Calculated properties

With DFT (r2SCAN), we obtain for orthorhombic Ba2Au5In3 (space group Ibam) a resistivity × MFP, worst axis of 28.3 ×10⁻¹⁶ Ω m².

With DFT (r2SCAN), we obtain for ScZr4S8 (space group R-3m) a resistivity × MFP, worst axis of 45.8 ×10⁻¹⁶ Ω m².

Calculations on monoclinic PdAg2Ga8 (space group C2/m) with DFT (r2SCAN) yield a resistivity × MFP, worst axis of 18.0 ×10⁻¹⁶ Ω m².

With DFT (r2SCAN), we obtain for Sc2Sn (space group Pnma) a resistivity × MFP, worst axis of 60.6 ×10⁻¹⁶ Ω m² and a spin polarization P of the electric current of 13 %.